We ran r2SCAN meta-GGA on As_Ga at the Ga core of the Lomer edge dislocation in GaP in F-43m (Burgers vector 1/2⟨110⟩, line along ⟨110⟩, glide plane (001), core structure: 5/7 ring, one defect per 15.4 Å of line) (remark: not checked against measurements; the crystal between the cell's cores is strongly sheared) and found that its transition level above the bulk valence band (+2/+1, in the bulk) is 0.43 eV and its transition level above the bulk valence band (+1/0, in the bulk) is 0.87 eV.